DFT results

Task: estimate the r2SCAN+rVV10 result for trigonal As$_4$Au$_2$Ba$_3$Zn$_2$ (No. 164).
Answer: shear modulus 34.3 GPa, Young's modulus 86.6 GPa, Poisson's ratio 0.26, volumetric mass density 7.22 g cm⁻³, modulus of hydrostatic compression 59.8 GPa and A^U 0.13

Task: estimate the r2SCAN result for tetragonal MoPdTi$_2$ (No. 123).
Answer: shear modulus 49.3 GPa, Young's modulus 135 GPa, Poisson's ratio 0.37, volumetric mass density 7.92 g cm⁻³, modulus of hydrostatic compression 173 GPa and A^U 0.84